{"compound": "α-cristobalite SiO₂(101) with a single-silanol density of 4.9 nm⁻²", "system": "band of the Si-O stretch of OH bonded to Si (mixed with the bend of OH bonded to Si; motion of the slab's own bonds; 3 modes per cell) at the reacting site before the step O-H* + SiMe2(NMe2)2 → O-SiMe(NMe2)2* + CH4, 1.6 nm² surface cell", "method": "r2SCAN+rVV10", "remark": "such values missed their lab check in r2SCAN+rVV10", "harmonic wavenumber of the band's lowest mode [cm-1]": 891, "harmonic wavenumber of the band's highest mode [cm-1]": 917, "harmonic wavenumber (as seen by a field normal to the surface) [cm-1]": 914, "harmonic wavenumber (as seen by a field parallel to the surface) [cm-1]": 900}
{"compound": "Si(100)-(2×1):H,OH (one of each per dimer, OH at the same end of every dimer in a row)", "system": "band of the N-C stretch of CH3 bonded to N (mixed with the N-C stretch of CH2 bonded to C and N; skeletal bend at Hf bonded to three N and O; the higher in wavenumber of 2 such; 2 modes per cell) at the reacting site after the step O-H* + Hf(NEtMe)4 → O-Hf(NEtMe)3* + HNEtMe, 1.2 nm² surface cell", "method": "r2SCAN+rVV10", "remark": "the product may have lower forms", "harmonic wavenumber of the band's lowest mode [cm-1]": 1142, "harmonic wavenumber of the band's highest mode [cm-1]": 1174, "harmonic wavenumber (as seen by a field normal to the surface) [cm-1]": 1159, "harmonic wavenumber (as seen by a field parallel to the surface) [cm-1]": 1164}
{"compound": "hydroxylated α-Al2O3(0001), with 15.3 bridging OH per nm²", "system": "band of the C-H stretch of CH bonded to two C and Hf (the higher in wavenumber of 2 such; 4 modes per cell) at the reacting site after the step O-H* + Hf(MeCp)2Me(OMe) → O-Hf(MeCp)2(OMe)* + CH4, 1.4 nm² cell", "method": "r2SCAN+rVV10", "remark": "such values missed their lab check in r2SCAN+rVV10; the product may have lower forms", "harmonic wavenumber of the band's lowest mode [cm-1]": 3192, "harmonic wavenumber of the band's highest mode [cm-1]": 3252, "harmonic wavenumber (as seen by a field normal to the surface) [cm-1]": 3229, "harmonic wavenumber (as seen by a field parallel to the surface) [cm-1]": 3220}
{"compound": "β-Si3N4(0001) with 6.0 NH2 and 6.0 NH per nm²", "system": "band of the O-C stretch of CH3 bonded to O (3 modes per cell) at the reacting site after the step N-H* + Hf(OMe)4 → N-Hf(OMe)3* + MeOH, 1.5 nm² cell", "method": "r2SCAN+rVV10", "remark": "such values missed their lab check in r2SCAN+rVV10; the product may have lower forms", "harmonic wavenumber of the band's lowest mode [cm-1]": 1109, "harmonic wavenumber of the band's highest mode [cm-1]": 1141, "harmonic wavenumber (as seen by a field normal to the surface) [cm-1]": 1137, "harmonic wavenumber (as seen by a field parallel to the surface) [cm-1]": 1111}
{"compound": "Ge(100)-(2×1), with one H on each dimer atom", "system": "band of the umbrella of CH3 bonded to C (mixed with the wag of CH2 bonded to C and N; 3 modes per cell) at the reacting site after the step Ge-H* + Hf(NEtMe)4 → Ge-Hf(NEtMe)3* + HNEtMe, 1.3 nm² cell", "method": "r2SCAN+rVV10", "remark": "the product may have lower forms", "harmonic wavenumber of the band's lowest mode [cm-1]": 1383, "harmonic wavenumber of the band's highest mode [cm-1]": 1399, "harmonic wavenumber (as seen by a field normal to the surface) [cm-1]": 1390, "harmonic wavenumber (as seen by a field parallel to the surface) [cm-1]": 1398}
{"compound": "AlN(0001), with OH on three in four of the top Al atoms and H2O on the rest", "system": "band of the scissor of OH2 bonded to Al (the lower in wavenumber of 2 such; 2 modes per cell), 1.0 nm² cell", "method": "r2SCAN+rVV10", "remark": "the slab has an unscreened polarization field; noisy force constants", "harmonic wavenumber of the band's lowest mode [cm-1]": 1527, "harmonic wavenumber of the band's highest mode [cm-1]": 1548}
{"compound": "(-111)-oriented monoclinic HfO₂ with a bare surface", "system": "band of the rock of CH3 bonded to Si (mixed with the antisymmetric Si-C stretch of CH3 bonded to Si; the 3rd highest in wavenumber of 3 such; 3 modes per cell) at the reacting site after the step SiMe3(NMe2) → SiMe3* + NMe2*, 1.3 nm² surface cell", "method": "r2SCAN+rVV10", "remark": "such values missed their lab check in r2SCAN+rVV10; the product may have lower forms", "harmonic wavenumber of the band's lowest mode [cm-1]": 656, "harmonic wavenumber of the band's highest mode [cm-1]": 689}
{"compound": "hydroxylated β-Ga2O3(010), with 5.8 terminal OH and 5.8 bridging OH per nm²", "system": "band of the bend of OH bonded to Ga (the 2nd highest in wavenumber of 4 such; 2 modes per cell), 1.4 nm² cell", "method": "r2SCAN+rVV10", "remark": "such values missed their lab check in r2SCAN+rVV10; noisy force constants", "harmonic wavenumber of the band's lowest mode [cm-1]": 946, "harmonic wavenumber of the band's highest mode [cm-1]": 952}